First-principles data

2H-MoTe2 in P6_3/mmc, no. 194, substitutional Pt on the Mo site
functional: r2SCAN+rVV10
remark: this charge state isn't settled
Bader charge of the Pt atom in charge state 0: -0.53 e
Bader charge of the Pt atom in charge state -1: -0.55 e
Bader charge of the Pt atom in charge state -2: -0.55 e

magnesium zinc oxide (MgZnO2) in Pmc2_1, no. 26, substitutional Pt on the Mg site, alloy with ordered site occupancies
functional: r2SCAN
Bader charge of the Pt atom in charge state +3: 1.61 e
Bader charge of the Pt atom in charge state +2: 1.40 e
Bader charge of the Pt atom in charge state -1: 0.19 e
Bader charge of the Pt atom in charge state -2: -0.27 e

magnesium zinc selenide (MgZn7Se8) in F-43m, no. 216, substitutional Pt on the Mg site, alloy with ordered site occupancies
functional: r2SCAN
remark: this charge state isn't settled
Bader charge of the Pt atom in charge state +2: 0.17 e
Bader charge of the Pt atom in charge state +1: 0.17 e